Calculated properties

CuHf$_3$ScTe$_2$Zr$_2$ (Pnma) | r2SCAN+rVV10 | volumetric mass density 9.47 g/cm³ | decomposition energy (negative if stable) 149 meV per atom | cohesive energy per atom 5.51 eV atom⁻¹ | total density of states (TDOS) at E$_F$ 0.92 per eV per atom